Calculated properties

We ran DFT (PBE) on GeSiO₄ (C222₁, #20) (remark: doubtful) and found that its mean distance to the closest neighbouring atom is 1.667 Å and its mean interatomic distance between germanium and its 4 nearest neighbouring atoms is 1.769 Å.

When an isolated sheet of WMoSe₄ is calculated with DFT (PBEsol), the mean distance to the closest neighbouring atom is 2.529 Å, the distance between the outermost atomic planes is 3.742 Å, the lattice parameter a is 3.244 Å, the lattice constant b is 5.885 Å and the mean interatomic distance between selenium and its 3 nearest neighbouring atoms is 2.554 Å.